Calculated properties

| formula | theory | remark | result |
|---|---|---|---|
| single Ta atom on freestanding pristine monolayer 1H-TaS₂ | r2SCAN+rVV10 on rev-vdW-DF2 geometries | not checked against measurements; noisy, as this method makes the sheet falsely magnetic | permeation barrier across the sheet, referenced to the landing site 2.94 eV |
| one Au atom on free-standing monolayer 1H-WSe2 with two Se vacancies, one in each face and as close as they can be | rev-vdW-DF2 on r2SCAN+rVV10 geometries | not checked against measurements | permeation barrier across the sheet, referenced to the landing site 2.34 eV |
| single Nb adatom on suspended graphene with a Stone–Wales (55-77) defect | rev-vdW-DF2 on r2SCAN+rVV10 geometries | not checked against measurements | permeation barrier across the sheet, referenced to the landing site 3.52 eV |
| one Hf atom on free-standing monolayer 1H-MoS2 with two S vacancies, one in each face and as close as they can be | HSE06+rVV10 on r2SCAN+rVV10 geometries | not checked against measurements | permeation barrier across the sheet, referenced to the landing site 3.58 eV |
| free-standing defect-free h-BN monolayer with one Pd adatom, at 6% biaxial tensile strain | rev-vdW-DF2 on r2SCAN+rVV10 geometries | not checked against measurements | permeation barrier across the sheet, referenced to the landing site 4.28 eV |
| one Pd atom on free-standing monolayer 1H-MoTe2 with two Te vacancies, one in each face and as close as they can be | rev-vdW-DF2 on r2SCAN+rVV10 geometries | not checked against measurements; leaving the opening costs more | permeation barrier across the sheet, referenced to the landing site 1.28 eV |
| single Pt atom on freestanding 1H-MoS₂ monolayer with one S vacancy in the top S layer | r2SCAN+rVV10 | not checked against measurements; assumes that the spin changes freely | through-layer migration barrier for an atom landing on the upper face, relative to its landing site 5.72 eV; Eb(bottom→top) through the sheet, referenced to the landing site 3.01 eV |
| Pt adatom on a free-standing InSe monolayer containing a single top-layer Se vacancy | r2SCAN+rVV10 | not checked against measurements; a trap on the path costs more to leave; from below, a trap on the path costs more to leave | through-layer migration barrier for an atom landing on the upper face, relative to its landing site 2.23 eV; Eb(bottom→top) through the sheet, referenced to the landing site 0.49 eV |
| individual Pb atom on free-standing graphene with a pore-6 defect (six atoms of one ring removed), its 6 edge atoms each decorated with a single H | RPBE on r2SCAN+rVV10 geometries | not checked against measurements | permeation barrier across the sheet, referenced to the landing site 1.97 eV |
| single V atom on free-standing graphene with an O-doped divacancy (4 rim C atoms replaced by O) | r2SCAN+rVV10 | not checked against measurements; leaving the opening costs more | permeation barrier across the sheet, referenced to the landing site 0.05 eV; Eb for penetration through the sheet, from the most stable site 1.06 eV |
| 1H-WS₂ monolayer, free-standing, with two side-by-side S vacancies in the upper S plane and one Sn atom | HSE06+rVV10 on r2SCAN+rVV10 geometries | not checked against measurements; assumes that the spin changes freely | through-layer migration barrier for an atom landing on the upper face, relative to its landing site 5.94 eV; Eb(bottom→top) through the sheet, referenced to the landing site 3.94 eV |
| single Cu atom on free-standing ML 1T-PtSe₂ with a top-bottom Se vacancy pair at the shortest possible separation | HSE06+rVV10 on r2SCAN+rVV10 geometries | not checked against measurements; may not be converged; leaving the opening costs more | permeation barrier across the sheet, referenced to the landing site 1.01 eV |
| Sr (single atom) / pristine free-standing graphene | HSE06+rVV10 on r2SCAN+rVV10 geometries | not checked against measurements; assumes that the spin changes freely | permeation barrier across the sheet, referenced to the landing site 13.82 eV |
| lone tungsten adatom on suspended monolayer 1H-WS₂ with one oxygen dopant replacing an S atom of the upper face | r2SCAN+rVV10 | not checked against measurements; a trap on the path costs more to leave; from below, a trap on the path costs more to leave; assumes that the spin changes freely | through-layer migration barrier for an atom landing on the upper face, relative to its landing site 2.32 eV; Eb(bottom→top) through the sheet, referenced to the landing site 1.75 eV |
| Al (single atom) / pristine free-standing graphene | r2SCAN+rVV10 | not checked against measurements | permeation barrier across the sheet, referenced to the landing site 8.50 eV |
| one V atom on suspended single-layer 1H-WSe₂ with two vertically aligned Se vacancies, one per face | r2SCAN+rVV10 | not checked against measurements | permeation barrier across the sheet, referenced to the landing site 1.98 eV |
| single Rh atom on free-standing ML 1T-PtSe₂ with a top-bottom Se vacancy pair at the shortest possible separation | RPBE on r2SCAN+rVV10 geometries | not checked against measurements; leaving the opening costs more | permeation barrier across the sheet, referenced to the landing site 1.46 eV |
| Mo adatom on a free-standing 1H-NbS₂ monolayer with a V_S2 column vacancy (top and bottom S of the same column missing) | RPBE on rev-vdW-DF2 geometries | not checked against measurements | permeation barrier across the sheet, referenced to the landing site 2.10 eV |
| one Bi atom on free-standing graphene with a divacancy whose 4 rim atoms are replaced by N | RPBE on r2SCAN+rVV10 geometries | not checked against measurements | permeation barrier across the sheet, referenced to the landing site 3.59 eV |
| single Ag atom on freestanding pristine monolayer 1H-TaS₂ | RPBE on rev-vdW-DF2 geometries | not checked against measurements | permeation barrier across the sheet, referenced to the landing site 4.26 eV |
| Ru adatom on a free-standing 1H-WS₂ monolayer with a V_S2 column vacancy (top and bottom S of the same column missing) | RPBE on r2SCAN+rVV10 geometries | not checked against measurements; the saddle is unconfirmed | permeation barrier across the sheet, referenced to the landing site 3.70 eV |
| single Re atom on free-standing ML 1T-SnS₂ with a top-bottom S vacancy pair at the shortest possible separation | RPBE on r2SCAN+rVV10 geometries | not checked against measurements; the top is a crossing of two electronic states | permeation barrier across the sheet, referenced to the landing site 1.55 eV |
| lone lithium atom on a free-standing one-layer 1H-MoSe₂ membrane with a small pore of two neighbouring missing Se columns | HSE06+rVV10 on r2SCAN+rVV10 geometries | not checked against measurements; assumes that the spin changes freely | permeation barrier across the sheet, referenced to the landing site 0.86 eV |
| one Ti adatom on free-standing monolayer 1H-MoS₂ with one Mo replaced by Re | RPBE on r2SCAN+rVV10 geometries | not checked against measurements | permeation barrier across the sheet, referenced to the landing site 1.75 eV |
| single Na atom on freestanding monolayer 1H-MoS₂ with one Mo and its six coordinating S atoms removed | rev-vdW-DF2 on r2SCAN+rVV10 geometries | not checked against measurements; the empty opening is metastable; leaving the opening costs more | permeation barrier across the sheet, referenced to the landing site 0.43 eV |
| one W atom on free-standing monolayer h-BN with a 21.8° tilt boundary of pentagons and heptagons, with B-B bonds | RPBE on r2SCAN+rVV10 geometries | not checked against measurements; assumes that the spin changes freely | through-layer migration barrier for an atom landing on the upper face, relative to its landing site 1.31 eV; Eb(bottom→top) through the sheet, referenced to the landing site 0.91 eV |
| one Mn atom on a perfect hexagonal SiO₂ bilayer sheet without a substrate | r2SCAN+rVV10 | not checked against measurements | permeation barrier across the sheet, referenced to the landing site 0.92 eV |
| one Na atom on suspended single-layer 1H-WS₂ containing one W vacancy | HSE06+rVV10 on r2SCAN+rVV10 geometries | not checked against measurements; leaving the opening costs more | permeation barrier across the sheet, referenced to the landing site 0.97 eV |
| one In atom on unsupported monolayer h-BN with a di-vacancy defect | RPBE on r2SCAN+rVV10 geometries | not checked against measurements; leaving the opening costs more | permeation barrier across the sheet, referenced to the landing site 0.66 eV |
| isolated Cs atom on suspended pristine single-layer h-BN | rev-vdW-DF2 on r2SCAN+rVV10 geometries | not checked against measurements | permeation barrier across the sheet, referenced to the landing site 13.16 eV |
| individual Cs atom on free-standing graphene with a pore-6 defect (six atoms of one ring removed), its 6 edge atoms each decorated with a single H | r2SCAN+rVV10 | not checked against measurements | permeation barrier across the sheet, referenced to the landing site 3.42 eV |
| Ta adatom on a free-standing 1H-NbS₂ monolayer with a V_S2 column vacancy (top and bottom S of the same column missing) | r2SCAN+rVV10 on rev-vdW-DF2 geometries | not checked against measurements; a trap on the path costs more to leave; noisy, as this method makes the sheet falsely magnetic | permeation barrier across the sheet, referenced to the landing site 1.47 eV |